Computed values

transition-state theory on r2SCAN+rVV10 predicts that the reaction Sr-O + NH3 → Sr-NH2 + H-O of one molecule with one Sr-O bond in amorphous SrTiO3 (at one 2.5 Å bond picked as typical, with the attacked Sr bonded to 8 O, and the leaving O to 1 Ti and 4 Sr at angles of 87°, 95°, 104° and 105° to the bond) (remark: not checked against measurements; a learned potential made the glass; other bonds change too; the search is unsure in glasses with a metal; the attacked bond doesn't fully break; no tunnelling or back reaction) has a lg r at 400 °C (reaction frequency r per bond in s⁻¹, gas uptake equilibrated at 1 bar) of -8.0 and a lg r at 900 °C (reaction frequency r per bond in s⁻¹, gas uptake equilibrated at 1 bar) of -2.4.

HSE06 on r2SCAN geometries predicts that a Zn atom (bonded to 5 O at 2.03 to 2.22 Å) in a-InGaZnO (In:Ga:Zn = 3:1:1) (quenched structure 6, no defects) (remark: such values missed their lab check; a learned potential made the glass) has a nuclear quadrupole coupling constant C_Q of ⁶⁷Zn of 16.3 MHz.

rev-vdW-DF2 gives the band of the antisymmetric C-H stretch of CH3 bonded to three Ru (one mode per cell) at the reacting site before the step Me* + H* → CH4 (earlier: CH4 dissociates at a bond to H) on pristine Ru(0001) (simulation cell of 1.0 nm²) (remark: not checked against measurements) an integrated IR absorption intensity per cell, polarised along the surface normal of 0.0 km/mol.

r²SCAN gives a periodically ordered alloy containing 1 Mg_Ge per 16 Ge lattice sites in germanium (Ge) (Fd-3m) (neutral Ge15Mg supercell, space group F-43m, uniaxial tension along [111], all other stress components relaxed) a volume change at 15% tensile strain of 9.1 %, a volume change at 17.5% tensile strain of 11.0 % and a volume change at 20% tensile strain of 12.8 %.